compound	space group	case	functional	energy of cleavage [J/m²]
rhombohedral tantalum(IV) selenide	R-3m	2D sheet, 1 layer	rVV10	0.45
CdCl2-type CoCl2	R-3m	sheet, 3 layers	rev-vdW-DF2	0.25